trigonal Zn<sub>2</sub>STe in P3m1, ε = +3% along [0001], all other strain components zero by HSE06 => theoretical band-gap energy 1.07 eV; vs experiment: unstrained ZnS0.5Te0.5 (alloy): band gap 2.36 eV